Calculated properties

formula & space group & case & theory & remark & result \\
\hline
α-Al2O3 & R-3c & La on Al's site next to Zn on Al's site, in its lowest form at each charge & DD-r2SCAN & not checked against measurements & E(0/−) - E$_{VBM}$ 2.65 eV; pressure coefficient of the (0/-1) charge transition level with respect to the valence band edge 3 meV/GPa; pressure coefficient of the depth of the (0/-1) charge transition level below the conduction band edge 47 meV/GPa \\
gas-phase electron-impact process ScCl$_{3}$·THF + e⁻ → ScCl$_{2}$·THF + Cl⁺ + 2 e⁻ & - & thf: tetrahydrofuran & ωB97M-V//ωB97X-D3(BJ) & not checked against measurements & thermochemical threshold at 0 K 18.20 eV \\
CaF2 & Fm-3m & P on F's site & DD-RSH-CAM & - & off-center displacement of P (charge state +1) 2.50 Å \\
zinc-blende GaAs & - & B–O defect pair ($\mathrm{B_{Ga}}$–$\mathrm{O_{As}}$), charge -1, Cs symmetry, local vibrational mode: the highest of 4, mainly a stretch of O-B & HSE06 at r2SCAN's lattice & - & vibrational wavenumber in the harmonic approximation using a cell with 64 sites and a single k point 1321 1/cm \\
Na/1T-ZrS$_{2}$ monolayer (single adatom) & - & - & PBEsol & the same calculation in r2SCAN+rVV10 missed its lab check on barriers & hopping barrier along the easiest diffusion direction 0.136 eV \\
amorphous In-Ga-O with In:Ga = 3:1 & - & In atom (bonded to 6 O at 2.09 to 2.38 Å) (the higher in coupling of 2 such), defect-free, melt-quenched sample 8 & LAK on r2SCAN geometries & such values missed their lab check, which had only other elements; a learned potential made the glass & ¹¹⁵In NMR quadrupolar coupling parameter C_Q -154 MHz \\
hydroxylated hexagonal-phase La$_{2}$O$_{3}$ (0001) (OH coverage = 10.0 nm⁻²) & - & reaction OH* + MeOH → OMe* + H2O (surface group's replacement), 1.20 nm² supercell & r2SCAN+rVV10 & the saddle covers only part of the step & R(H-O) in the transition-state geometry, new bond 0.99 Å; R(La-O) in the transition-state geometry, new bond 2.44 Å; TS bond length of the O–H bond that is cleaved 1.68 Å; TS bond length of the shorter of the two La–O bonds that are cleaved 2.74 Å; R(La-O) in the transition-state geometry, longer of the two bonds broken 4.82 Å; lower bound on the imaginary frequency of the transition state 45 1/cm \\
AlCl₂F + HCl → AlCl₃ + HF (gas-phase protonolysis) & - & - & PW6B95-D3(BJ)//ωB97X-D3(BJ) & the same calculation in ωB97M-V missed its lab check on activation energies; the saddle lies below the separated products & enthalpy of the singlet transition state relative to the separated reactants at 298 K -17.7 kJ/mol \\